| compound | symmetry | case | method | remark | net spin moment of the cell [μB] | largest spin moment on one atom [μB] |
|---|---|---|---|---|---|---|
| AgPS$_4$ | P$\bar{1}$ | Ge atom occupying a P lattice site (Ge$_\text{P}$), sublattice concentration 1/6 | DFT-r2SCAN | doubtful: the moment doesn't fit the electron count, so bands are partly filled on this k-mesh | 0.750 | 0.133 |
| Mn$_2$Fe$_3$PtNi$_2$ | Pm | neutral Fe-on-Pt antisite (Fe$_\text{Pt}$), simulation box of 32 atoms | DFT-PBEsol | doubtful: a reported test of magnetic order or of stability may not show what is said of it | 31.16 | 2.572 |